First-principles data

Crystal & Space group & Case & Functional & Remark & Result \\
\hline
orthorhombic Ta2HfC3 & Immm, no. 71 & - & LAK & - & density of states N(E) averaged over approximately EF ± 0.2 eV 0.252 states/eV per atom \\
trigonal Hg6S4SeTe & P3m1, no. 156 & - & DFT (PBEsol) & - & C44 11.44 GPa \\
tetragonal YSi2VO8 & I-4m2, no. 119 & - & PBEsol0 & - & calculated Eg (direct) 2.800 eV \\
Pb3SnSe4 & Cmmm & - & DFT (PBE) & - & average volume per atom 29.5 Å^3/atom \\
orthorhombic LiInOTe & Pmm2, no. 25 & (001)-plane biaxial strain: +0.8% & DFT-LDA & - & lattice parameter along the a axis 3.737 angstrom; cell parameter along the b axis 4.094 angstrom; cell parameter along the c axis 5.227 angstrom; calculated density 5.509 g/cm3; average nearest-neighbor distance 2.256 angstrom; d_min(O–first shell) 2.103 angstrom \\
tetragonal PbSi & I-4m2, no. 119 & - & DFT (PBEsol) & - & density of states N(E) averaged over approximately EF ± 0.2 eV 0.496 states/eV per atom; Fermi velocity averaged over the Fermi surface 11.50 10⁵ m/s \\
orthorhombic K2TeOF4 & Cmcm, no. 63 & - & SCAN & doubtful & mh* (harmonic average over directions) 6.449 m_e \\
tetragonal LaNi2ZnSi & I4mm, no. 107 & - & PET-OMat-S (machine-learned potential) & without LO-TO splitting & ω_max(Γ) 349 cm⁻¹ \\
defect chalcopyrite CdGa2Se4 & - & (001) plane strained biaxially by -3%, remaining dimensions unchanged & rSCAN & - & mh* (harmonic average over directions) 0.320 m_e \\
tetragonal YSc2InN4 & I-4m2, no. 119 & - & DFT (r2SCAN) & - & CBM effective mass 0.33 m_e \\
tetragonal La3Si2 & P4/mbm, no. 127 & - & DFT-LDA & - & average volume per atom 26.2 Å^3/atom \\
KLaSn2O6 & P4/mmm & at 7.5 GPa & DFT (PBE) & - & calculated Eg (direct) 2.280 eV \\